Calculated properties

crystal, space group, case, theory, result
ZrTa₄C₅, I4/m, "germanium atom occupying a carbon lattice site (next to 4 Ta and 2 Zr), 1/15 substitution", PBEsol, a-axis length 7.176 Å; c 4.532 Å; average distance from the dopant site to its 6 nearest neighbors 2.444 Å; per-atom volume change ΔV/V0 3.643 %
Fe, -, "(001) film, about 9 Å thick", PBE, a-axis length 2.460 Å; average nearest-neighbor distance ⟨dNN⟩ 2.460 Å; distance between the outermost atomic planes 7.837 Å
InAu₂Bi, P-6m2, "silver atom occupying an indium lattice site, 25% Ag doping", r2SCAN, a-axis length 4.416 Å; c 5.657 Å; average distance from the dopant site to its 6 nearest neighbors 2.906 Å; per-atom volume change ΔV/V0 -1.254 %
ordered Mo₀.₇₅W₀.₂₅SSe, R3m, -, r²SCAN+D3(BJ), a-axis length 6.475 Å; c 18.91 Å
RuCuAl₄, I422, -, r2SCAN, a-axis length 5.937 Å; c 5.151 Å; ρ_calc 4.986 g cm⁻³; average nearest-neighbor distance ⟨dNN⟩ 2.538 Å; min. internuclear distance 2.538 Å
YAlO3, Imma, "Sc substituting for Y, 1 in 8", PBE, a-axis length 5.242 Å; unit-cell edge length b 7.500 Å; c 5.252 Å; average distance from the dopant site to its 5 nearest neighbors 2.188 Å; per-atom volume change ΔV/V0 -0.624 %
zinc telluride, P6₄22, "bismuth atom occupying a tellurium lattice site, 16.7% Bi doping", PBEsol, a-axis length 4.246 Å; c 9.784 Å; average distance from the dopant site to its 4 nearest neighbors 2.757 Å; per-atom volume change ΔV/V0 1.039 %
ditantalum pentoxide, Pbam, -, PBEsol, a-axis length 5.698 Å; unit-cell edge length b 11.97 Å; c 3.572 Å